Si(110), with one H on each top Si atom, after adsorbing 4.8 HF per nm², removal of one surface atom as SiF4(g), 1.25 nm² cell by HSE06//r²SCAN+rVV10 (remark: not checked against measurements; a rebuilt layer, which a real surface needn't reach; an upper bound) → removal energy (at the easiest site found, with any ligands taken from the surface) 1.97 eV
H-adsorbed a-InGaZnO4 (surface density 3.4 H nm⁻², no preadsorbed species), removal of one surface atom as H2O(g), 1.16 nm² slab cell by HSE06//r²SCAN+rVV10 (remark: not checked against measurements; a rebuilt layer, which a real surface needn't reach; an upper bound; one patch of a glass that a learned potential made) → removal energy (at the easiest site found, with any ligands taken from the surface) 1.75 eV
bare Si0.5Ge0.5(100), with buckled dimers (p(2×2)), removal of one surface atom as Si(g), 1.23 nm² slab cell by RPBE//r²SCAN+rVV10 (remark: not checked against measurements; an upper bound; one random arrangement of the alloy) → removal energy (at the easiest site found, with any ligands taken from the surface) 4.77 eV
O adsorbed on clean Cu(111), coverage 18.2 nm⁻², removal of one surface atom as Cu(g), 0.66 nm² slab cell by RPBE//r²SCAN+rVV10 (remark: not checked against measurements; a rebuilt layer, which a real surface needn't reach; an upper bound; its electronic state is in doubt; r2SCAN+rVV10's magnetism here may be an artefact) → removal energy (at the easiest site found, with any ligands taken from the surface) 2.97 eV
F adsorbed on clean Al(110), coverage 17.8 nm⁻², removal of one surface atom as Al(g), 0.90 nm² slab cell by RPBE//r²SCAN+rVV10 (remark: not checked against measurements; a rebuilt layer, which a real surface needn't reach; an upper bound) → removal energy (at the easiest site found, with any ligands taken from the surface) 3.45 eV